First-principles data

## rhombohedral Zr5C3As2(10-11) slab [#166]
PBEsol results
surface energy γ: 2.0 J m⁻²

## monoclinic vanadium tetraphosphide (VP4) [#15]
HSEsol results
computed lowest direct bandgap: 1.16 eV
density: 3.59 g/cc
E_compound − E_competing phases: -65 meV/atom